Computed values

amorphous indium zinc oxide with an atomic In:Zn ratio of 1:2, Zn atom (neighbours O at 1.93, 1.95 and 1.98 Å; H at 1.65 Å; nearest metal Zn at 2.77 Å; 1.65 Å from the defect) at interstitial H (charge -1; as H on metal; nearest metals Zn at 1.7 Å, In at 2.0 Å, Zn at 2.7 Å, In at 2.8 Å and Zn at 2.9 Å) / r²SCAN ΔSCF (remark: not checked against measurements; a learned potential made the glass; usually not the lowest form at this charge; includes a lasting rearrangement of the glass; without the cell's charged background, about 0.2 eV higher per unit of positive charge) / core-level Zn 2p binding-energy shift (relative to its element's mean in the defect-free film): -0.01 eV
amorphous Ga-Zn oxide (Ga:Zn = 1:2), O atom (neighbours Ga at 1.88 Å (which has 4 O), Ga at 1.88 Å (4 O), Zn at 1.95 Å (4 O)), defect-free, quenched sample 5, 1 eV broadening, energy scale calibrated to ZnO's measured peak / LAK with a full core hole on r²SCAN geometries (remark: not checked against measurements; a learned potential made the glass) / peak cross-section of the O K-edge absorption (1st of 4 peaks): 1.35 Mb / peak cross-section of the O K-edge absorption (2nd of 4 peaks): 0.68 Mb / peak cross-section of the O K-edge absorption (3rd of 4 peaks): 0.66 Mb / peak cross-section of the O K-edge absorption (4th of 4 peaks): 0.53 Mb